{"compound": "Mn3CuP4O16", "space_group": "#6", "method": "r²SCAN", "magnetic moment [μB per atom]": 0.50}
{"compound": "BaNiV2O7", "space_group": "#59", "method": "PBE+U", "magnetic moment [μB per atom]": 0.25}
{"compound": "CdMnZnTe3", "space_group": "#44", "method": "AM05", "magnetic moment [μB per atom]": 0.83}
{"compound": "Sr2RuO2S2", "space_group": "#139", "method": "WC", "magnetic moment [μB per atom]": 0.26}
{"compound": "Cd2Mn2SeTe3", "space_group": "#8", "method": "PBEsol", "magnetic moment [μB per atom]": 1.25}
{"compound": "VNb2TaO8", "space_group": "Cmm2", "method": "PBEsol", "magnetic moment [μB per atom]": 0.26}
{"compound": "Zr9V4Cr", "space_group": "P63/mmc", "method": "PBE", "magnetic moment [μB per atom]": 0.00}
{"compound": "CoAl", "space_group": "R-3m", "system": "spins alternating (0001) planes", "method": "PBEsol", "magnetic moment [μB per atom]": 0.00}
{"compound": "YFe8CoGe2", "space_group": "#141", "method": "PBE", "magnetic moment [μB per atom]": 1.50}
{"compound": "HgNi2As2O8", "space_group": "#70", "method": "r²SCAN", "magnetic moment [μB per atom]": 0.00}
{"compound": "Li2IrFeO4", "space_group": "#166", "system": "at 6 gigapascals", "method": "PBEsol", "magnetic moment [μB per atom]": 0.59}
{"compound": "Lu2MnIn8", "space_group": "#123", "method": "PBE", "magnetic moment [μB per atom]": 0.00}
{"compound": "sodium nickelate", "space_group": "#63", "system": "ferromagnetically ordered", "method": "PBEsol", "magnetic moment [μB per atom]": 0.25}
{"compound": "Cu5CoSbO6", "space_group": "#9", "method": "r²SCAN", "magnetic moment [μB per atom]": 0.23}
{"compound": "Sr4Sc2Co2O9", "space_group": "#69", "method": "PBE+U", "magnetic moment [μB per atom]": 0.00}
{"compound": "Mo3ReS5Se3", "space_group": "#156", "method": "r2SCAN+D3(BJ)-ATM", "magnetic moment [μB per atom]": 0.06}